Simulation summary

Task: estimate the r²SCAN+rVV10 result for the reaction HfCl4 → HfCl3* + Cl* at a full inhibitor layer of methanethiol (bound by MeSH → CH3S* + ½ H2; 8.1 per nm²) on clean (110) surface of tungsten (1.48 nm² cell) (remark: other bonds change too; the inhibitors move aside, over an unknown barrier).
Answer: reacting Hf-Cl distance at the transition state 3.91 angstrom and reacting Cl-W distance at the transition state 3.08 angstrom

Q: What does r²SCAN+rVV10 give for a short-circuited RuO2(101)/AlN(0001)/RuO2(101) capacitor with a wurtzite film and O-terminated electrodes (8 cation planes thick, rutile RuO2 strained to fit the film, single domain) (remark: not checked against measurements; an electrode reconstructed; an interface reacted)?
A: The out-of-plane electric field Ez inside the film (negative if antiparallel to P) is -8.0 MV/cm.

Q: What does transition-state theory on r²SCAN+rVV10 give for the reaction SiH2Cl* → SiH2* + Cl* (decomposition of an adsorbed fragment; the group's Cl moves to a surface Si atom that is three or more bonds from its site, and its Si atom bonds to a surface Si atom that is two bonds from its site) at the two atoms of one dimer (Si-SiH2Cl and Si-Cl) on otherwise clean Si(001)-2×1 (2.36 nm² cell) (remark: this method missed its lab check on barriers; a state with two lone dangling bonds may have a lower, spin-polarized form)?
A: The decadic logarithm of the kinetic constant for passing over the barrier, k in s⁻¹, at 400 °C is 7.2, the decadic logarithm of the kinetic constant for passing over the barrier, k in s⁻¹, at 600 °C is 8.3, the decadic logarithm of the kinetic constant for passing over the barrier, k in s⁻¹, at 800 °C is 8.9 and the decadic logarithm of the kinetic constant for passing over the barrier, k in s⁻¹, at 1000 °C is 9.4.

Task: estimate the r²SCAN+rVV10 with PBEsol's Born charges and ε∞ result for the perovskite modification of LaAlO3 ((001) film at -3% biaxial strain, space group I4/mcm, pseudocubic axes a ≤ b, single domain at 0 K and fixed strain) (remark: not checked against measurements).
Answer: ΔD/(ε0 ΔE) normal to the film between E = ±1 MV/cm 30.2, out-of-plane ΔP at 1 MV/cm 2.59 μC/cm2 and stored energy density U (E = 1 MV/cm, out of plane) 1.29 J/cm³

Task: estimate the HSE06 on r²SCAN+rVV10 geometries result for antipolar orthorhombic (Pbca) Hf0.5Zr0.5O2 doped with 6.25 cat.% Ce (clamped to the polar phase's (111) plane at -1% biaxial strain, in its own lowest orientation, one quasi-random Hf15Zr15Ce2O64 cell) (remark: not checked against measurements).
Answer: computed electronic band gap (counting any defect levels) 4.2 eV

Task: estimate the r²SCAN+rVV10 result for a Pca2_1 Hf0.5Zr0.5O2 (101) slab in vacuum (8 cation layers) (polar axis c, Hf and Zr in alternate planes, with 1 × (O replaced by N on the positive face and O replaced by F on the negative face) per 37 Å² cell) (remark: the same calculation in HSE06 missed its lab check; the k-mesh can miss a band edge).
Answer: bulk-referenced ionization potential of the positively polarized surface 6.81 eV and IP (bulk VBM, P⁻ surface) 7.43 eV

Q: What does r²SCAN+rVV10 give for RuO4 adsorbed on α-quartz SiO2(0001) with 9.7 geminal silanols per nm² (coverage 0.70 per nm², intact)?
A: The net atoms-in-molecules (Bader) charge on the adsorbate is -0.02 e and the vacuum level shift ΔE_vac due to adsorption is 0.00 eV.

Task: estimate the ωB97M-V//r²SCAN+rVV10 with a CCSD(T) cluster correction result for the reaction SiH2Cl* + H* → SiH2* + HCl(g) (elimination from an adsorbed fragment; the group's Cl leaves with the other site's H, and its Si atom bonds to that site) at two neighbouring atoms of a step's edge (Si-SiH2Cl and Si-H) on otherwise hydrogen-covered (000-1) face of 4H-SiC with bilayer steps (2.62 nm² cell) (remark: not checked against measurements).
Answer: E_act 2.96 eV and Eb,rev referenced to the adsorbed products 0.72 eV

Q: What does r2SCAN meta-GGA give for an O atom (bonded to 3 In; to 2 In and 1 Ga without the defect; 1.79 Å from the defect) at an O vacancy (charge +2; the missing O was bonded to 2 In and 1 Ga; nearest metals In at 2.0 Å, In at 2.4 Å, Ga at 2.6 Å, Ga at 3.0 Å and Ga at 3.4 Å) in amorphous In-Ga-Zn oxide (In:Ga:Zn = 3:2:1) (remark: not checked against measurements; a learned potential made the glass; without the cell's charged background, about 0.2 eV higher per unit of positive charge; with the core hole its sign may differ)?
A: The initial-state oxygen 1s core-electron binding energy minus its mean value in the film without defects is 0.27 eV and the initial-state O 1s core-level binding energy shift relative to the same atom in the defect-free structure is 0.17 eV.

Task: estimate the DLPNO-CCSD(T)/CBS//B3LYP-D4 plus ωB97M-V/SMD solvation result for the aqueous oxidation of the Si-H bond of SiH(SiH3)2-H (a cluster model of silicon) by HOCl (3 further explicit waters, etchant at 1 mol/L, one-step oxidation) (remark: this method missed its lab check).
Answer: relative Gibbs energy of the pre-reactive complex (25 °C, separated reactants as zero) 32.5 kJ/mol, Gibbs energy of the transition state relative to the separated reactants (Si-O forms, H-O forms, Si-H breaks, O-Cl breaks and 2 H transfers, 25 °C) 132.4 kJ/mol and ΔG(separated reactants → product complex) at 25 °C -316.0 kJ/mol

Q: What does r²SCAN+rVV10 give for an unsupported 6-cation-layer HfO2 (-111) slab cleaved from the monoclinic P21/c phase (bare, doped with 2 N for O and 1 O vacancy per 44 Å² cell, dopants in the middle layers) (remark: not checked against measurements)?
A: The mean number of cations bound to N is 4, the mean N bond distance is 2.125 angstrom, the mean Bader charge qB of nitrogen is -1.69 e, the shortest distance from O vacancy to N is 2.23 Å, the smallest nitrogen–nitrogen spacing is 3.68 angstrom and the average bond vector change in regions remote from the dopants is 0.03 angstrom.

Q: What does optB88-vdW//rev-vdW-DF2 give for CH3CH2C_ads → CH3CHC_ads + H_ads on silicon-terminated Mo3Si(110) (remark: not checked against measurements)?
A: The ΔE of reaction with adsorbates at infinite separation is 0.24 eV.